First-principles data

CoFe$_4$Sn$_2$ (space group R$\bar{3}$m, #166); DFT (r2SCAN); volume 14 Å³ per atom